First-principles data

r2SCAN+rVV10 gives the reaction HfCp(NMe2)3 → Hf(C5H5)(NMe2)2* + NMe2* (dissociative adsorption) on bare TiN(100) (1.16 nm² cell) (remark: crowded by its periodic images; its electronic state is in doubt) a d(Hf–N) at the TS (bond cleaved) of 3.48 Å and a lower bound on the size of the imaginary frequency along the reaction coordinate at the TS of 160 cm-1.